Calculated properties

Compound	Symmetry	System	Method	Calculated E_gap [eV]
Na3HF2	C2/m	-0.8% uniaxial strain along [100]	rev-vdW-DF2	4.19
vanadium disulfide (VS2)	-	isolated sheet, +1% biaxial strain in its plane	PBE+U	0.43
MoSeTe	R3m	+2% biaxial strain in the (0001) plane, other dimensions held	HSE06@PBE	0.92
GaB2Al3As6	P31m	-	LDA	0.53